Within the study of a defect (r2SCAN+rVV10, against HSE06's band edges), a hydrogen interstitial defect in wurtz-stannite Cu2MgSiSe4 is found to have a defect formation energy at mid-gap under the most favorable growth conditions of 1.62 eV. Within r2SCAN+U+rVV10, the (100) surface of CuMgP2O7 in P-1 is found to have an ionisation energy of 7.5 eV. the ErFe3Ge2(0001) surface in No. 194 was studied in r²SCAN, where its meta-GGA (r2SCAN) adsorption energy for *H equals -1.02 eV, its meta-GGA (r2SCAN) adsorption energy for *N equals -2.50 eV and its r²SCAN adsorption energy difference ΔE_H* − ΔE_N* equals 1.47 eV. Within r²SCAN, BiInO4 in No. 109 is found to have a ΔH_f of -1.3 eV/atom. La2IrGe2 in No. 12 was studied in r²SCAN, where its volume equals 24 Å3/atom. Sr2SnO4 in No. 138 was studied in DD-r2SCANH with spin-orbit coupling, where its lowest direct band-to-band transition energy minus band gap in DD-r2SCANH equals 0.00 eV. Within r²SCAN, SrIn2Bi2 in No. 194 is found to have a bulk modulus B_0 of 35 GPa. The (010) surface of NaCaTa2O6 in Cmmm was studied in r²SCAN, where its specific surface energy equals 1.2 J m-2. Y10RhAl3 in P63/mmc was studied in r²SCAN, where its density equals 4.61 g/cm³, its energy above the lowest-energy combination of other phases equals 2 meV/atom, its E_coh equals 4.48 eV/atom and its D(E_F) equals 0.88 per eV per atom. Within r²SCAN, Ba4O3(OH)2 in No. 164 is found to have an elongation of the Wulff shape of 1, an ECS flatness of 3.825, a Wulff area fraction of the main facet family of 65 %, a weighted surface energy of the Wulff shape of 0.20 J m-2, a ΔE_f (5 nm particle) of -2.311 eV/atom and an ECS sphericity of 0.65. Within r²SCAN, YMgPd in No. 189 is found to have a bulk modulus B_0 of 76 GPa. Within HSE, Rb2SnAs2Se6 in P-3 is found to have a theoretical minimum direct band gap of 1.50 eV and a theoretical SOC-corrected band gap of 1.25 eV. the LiCdVO4(010) surface in No. 63 was studied in r2SCAN+U (remark: may be polar), where its specific surface energy equals 2.0 J m-2. HgCd2SeS2 in No. 36 was studied in r2SCAN+rVV10, where its ΔH_f equals -0.6 eV/atom. Within r²SCAN, Ta11GaSi24 in C2 is found to have a magnetization M of 0.0 Bohr magnetons per atom. NaInTe2 in No. 122 was studied in r2SCAN+rVV10, where its magnetization M equals 0.0 Bohr magnetons per atom. Within r2SCAN0, a neutral O vacancy in Dy2MgTiO6 in P21/c (O-rich) is found to have an E_form of 6.9 eV. PbCd23Be6Se30 in No. 1 was studied in HSEsol, where its theoretical SOC-corrected band gap equals 1.34 eV, its density equals 5.68 g/cm³ and its energy above the lowest-energy combination of other phases equals 34 meV/atom. Ca2Ge3O8 in No. 166 was studied in HSE, where its theoretical electronic band gap equals 4.6 eV. Ba8NiNb7O28 in No. 8 was studied in r²SCAN, where its shear modulus of elasticity equals 13 GPa and its E-modulus equals 37 GPa. The (111) surface of TaWB in Fmmm was studied in r²SCAN, where its E_vac − E_F equals 3.8 eV. Pr2VO4(AsO4) in I-4m2 was studied in HSE06 with spin-orbit coupling where it matters, over all directions (remark: without spin-orbit coupling), where its effective mass of electrons equals 1.86 m_0. Within the study of adsorption in the RPA (on RPBE's orbitals and r2SCAN's structures), the NiPdGe2(110) surface in No. 26 (sites: 1) is found to have an E_ads^RPA(H2O) of -0.22 eV, an E_ads^RPA(NH3) of -0.59 eV and an E_ads(H2O) − E_ads(NH3) (RPA) of 0.37 eV. the ScTi3N4(201) surface in No. 65 (slab: large) was studied in RPBE, where its E_ads of H2O (RPBE) equals -0.38 eV.